Computed values

| compound | space group | functional | energy above hull [meV/atom] | density [g/cm³] |
|---|---|---|---|---|
| orthorhombic URb5F9 | Cmc21 | r2SCAN+U | 0.0 | 4.71 |